DFT results

Crystal	Space group	Case	Method	Remark	Result
AsTe	#225	(001) biaxial strain, ε = -1%	DFT (PBEsol)	-	crystallographic density Dx 6.822 g/cm³; mean NN distance 2.896 Å; minimum first-shell distance around Te 2.896 Å; largest Te–ligand distance in the first coordination shell 2.939 Å; strain along the (001) plane normal 0.470 %
CuNbO3	#9	-	DFT (r2SCAN)	doubtful	electron effective mass m* 1.49 m₀
K3PBr6	#225	-	SevenNet-0 (machine-learned potential)	-	lowest zone-center optical phonon frequency (negative if imaginary) -39.21 cm^-1
NbZr3O8	#166	-	rSCAN	doubtful	near-Fermi-level density of states (DOS, window half-width ≈ 0.4 eV) 0.319 states/eV per atom